Simulation summary

AgAuCd2Sb2 in No. 115 was studied in LDA (remark: doubtful: it includes the strain energy of another functional's geometry), where its energy of mixing from AuCdSb and AgCdSb in the F-43m structure equals 1.096 meV/atom.